Simulation summary

- amorphous SiO2 surface with an OH density of 4.1 nm⁻², reaction Ru(acac)2(CO)2 → Ru(acac)2(CO)* + CO (Ru(acac)2(CO)2 = bis(acetylacetonato)dicarbonylruthenium) at a full inhibitor layer of acetic acid (bound by AcOH + OH* → C2H3O2* + H2O; 3.4 per nm²), less one molecule per cell,, simulation cell cross-section 1.45 nm²: r2SCAN+rVV10 (remark: one patch of a glass that a learned potential made; the slab has a lower form) Bader charge of the reacting O atom at the transition state -1.67 e, Bader charge of the reacting Ru atom at the transition state 1.39 e, Bader charge of the reacting C atom at the transition state 1.18 e